DFT results

Formula	Space group	Case	Theory	Remark	Result
BaSrRu2O6	Imm2	N substituting for O (site 2 of 3), 16.7% N	DFT (PBE)	-	a 5.779 Å; b 7.643 Å; length of lattice vector c 5.804 Å; average of the 2 shortest interatomic distances from the doping site 1.806 Å; ΔV/V (per-atom volumes) -0.747 %
SrCuNiAs2	F222	-	PBE+D2	-	theoretical bandgap energy 0.0 eV
Pd3PtS4	Fmmm	-	r²SCAN+rVV10	-	ΔE_mix vs. P42/mmc PtS and P42/mmc PdS -1.057 meV atom⁻¹
tetragonal CoFe3 (1 1 0)	P4/mmm	5.9 Å film	DFT (PBEsol)	-	surface energy γ 2.8 J/m^2
orthorhombic TiNbSi4 (0 1 0)	Amm2	7.0 Å film	DFT (PBEsol)	-	surface energy γ 2.1 J/m^2
tetragonal Ba2FeNbO6 (barium ferroniobate)	P4/mmm	N_O (next to 2 Nb), 8.33% N	DFT (PBE)	-	electronic DOS in a window of about ±0.4 eV centered on the Fermi energy 0.187 states/eV per atom; spin polarisation in the vicinity of the Fermi level -6.28 %; total spin magnetic moment of the cell 8.49 Bohr magnetons; max. atomic spin moment ms 3.546 Bohr magnetons
CdSiCTe	R3m	(11-20) surface, 7.8 Å film	DFT (LDA)	doubtful: it includes the strain energy of another functional's geometry	surface energy γ 0.6 J/m^2
CuZn	-	(110) surface slab, about 8 Å thick, with Ag for the outermost Cu	rSCAN	-	work function Φ 4.6 eV
orthorhombic Pt5Ga3	Cmmm	Zn_Ga (next to 2 Ga and 10 Pt), 1 in 12	DFT (r2SCAN)	-	a 7.456 Å; b 8.063 Å; length of lattice vector c 3.955 Å; average of the 12 shortest interatomic distances from the doping site 2.783 Å; ΔV/V (per-atom volumes) -0.263 %
orthorhombic AlB2P3 (1 1 0)	Cmc21	15.5 Å film	DFT (LDA)	-	VBM depth below vacuum 5.2 eV
rhombohedral CuCrS2 (copper chromium disulfide)	R3m	(11-20)-oriented surface, 3.5 Å film	vdW-DF2	-	work function Φ 4.9 eV
orthorhombic In3AsSb2 (0 1 0)	Imm2	6.8 Å film	revTPSS	doubtful: it includes the strain energy of another functional's geometry	surface energy γ 0.4 J/m^2
TaNbS4	Cm	sheet, 1 layer	PBE+D3(BJ)	-	cleavage energy Ecl 0.5 J/m^2
greenockite (cadmium monosulfide)	-	(10-10)-oriented surface, 18.2 Å film	DFT (PBE)	-	surface energy γ 0.3 J/m^2
SnSb2Te4	R-3m	sheet, 1 layer	rev-vdW-DF2	-	electron affinity (EA) 4.4 eV
orthorhombic In2AlGa5	Fmmm	-	DFT (PBE)	-	density 6.053 g/cm³; average distance from each atom to its closest neighbor 2.964 Å; a 6.180 Å; b 8.284 Å; length of lattice vector c 12.97 Å; average bond length from Al to its 11 closest atoms 3.010 Å
orthorhombic Al5P4Sb	Imm2	-	MS2	-	theoretical bandgap energy 0.9 eV
trigonal Bi2TeSe	P3m1	-	PBE+D3(BJ)	-	a 4.323 Å; length of lattice vector c 23.17 Å
BaSrO2	P4/mmm	-	DFT (PBE)	-	theoretical maximum gap around the Fermi energy 2.271 eV; theoretical electronic gap between occupied and empty levels 2.271 eV
alpha-lithium metagallate (11-20)	-	5.8 Å film	HSE06@PBE	-	VBM depth below vacuum 7.3 eV
cubic CaCl2 (calcium dichloride)	Fm-3m	neutral O_i, 24-atom cell, Cl-rich	BLYP	doubtful: it includes the strain energy of another functional's geometry	ΔEf 1.0 eV
rhombohedral K2ZnS2O6	R-3m	-	PW91	-	atomic volume 14 Å³/atom
trigonal Al2Ga3BN6	P3m1	-	DFT (PBEsol)	-	single-crystal elastic constant C33 450.2 GPa; single-crystal elastic constant C44 110.8 GPa; maximum zone-centre vibrational frequency of the computational cell 838.7 cm^-1; ΔE_mix vs. P3m1 AlB2N3 and P3m1 AlGa2N3 47.77 meV atom⁻¹; νH 0.250; empirical-model Hv 19.31 GPa
tetragonal EuRh2As2	I4/mmm	-	DFT (PBEsol)	-	electronic DOS in a window of about ±0.2 eV centered on the Fermi energy 0.910 states/eV per atom; spin polarisation in the vicinity of the Fermi level 22.92 %; max. atomic spin moment ms 6.504 Bohr magnetons
ilmenite zinc tin trioxide	-	-	DFT (PBE)	-	formation enthalpy -1.5 eV atom⁻¹
monoclinic Si3C2Ge	P21	P_C (site 1 of 2), 1 in 8	PET-OMat-S (machine-learned potential)	-	ΔE_sub 0.9 eV
rhombohedral LaYGa2O6	R32	-	SevenNet-l3i5 (machine-learned potential)	-	maximum zone-centre vibrational frequency of the computational cell 663.8 cm^-1
La2Mn3AuSi4	C222	Zn substituting for Mn (site 3 of 3), 1 in 9	DFT (r2SCAN)	-	electronic DOS in a window of about ±0.4 eV centered on the Fermi energy 0.476 states/eV per atom; spin polarisation in the vicinity of the Fermi level -8.24 %; total spin magnetic moment of the cell 22.83 Bohr magnetons; max. atomic spin moment ms 3.487 Bohr magnetons
TiO	-	(10-11) film, about 7 Å thick	DFT (LDA)	-	electronic DOS in a window of about ±0.2 eV centered on the Fermi energy 0.571 states/eV per atom
Ti	P6/mmm	-	DFT (PBE)	-	electronic DOS in a window of about ±0.2 eV centered on the Fermi energy 0.969 states/eV per atom; average Fermi velocity 2.118 10⁵ m/s
tetragonal Pb4SnSe5 (1 0 0)	I4/mmm	6.6 Å film	DFT (PBE)	-	work function Φ 4.0 eV
RbBe2BO3F2	R32	neutral B vacancy, 36-atom cell, from the pure elements	PET-OMat-S+D3(BJ) (machine-learned potential)	-	ΔEf 11.3 eV